{"compound": "AgMgBa (100)", "space_group": "I4/mmm, #139", "system": "4.7 Å film", "method": "N12", "electronic DOS in a window of about ±0.2 eV centered on the Fermi energy [states/eV per atom]": 0.753}
{"compound": "GaInSe₃", "space_group": "Cc, #9", "method": "r2SCAN meta-GGA", "avg. distance from Ga to its 4 NNs [Å]": 2.437}